Calculated properties

Li₃SmTl₄ intermetallic in Cmcm | PBEsol with Hubbard-I f levels | theoretical band gap in the Hubbard-I approximation (zero or set by a 4f level) 0.0 eV
B2 Bi1 Eu1 O6 in R-3 | PBEsol with Hubbard-I f levels | theoretical band gap in the Hubbard-I approximation (zero or set by a 4f level) 2.4 eV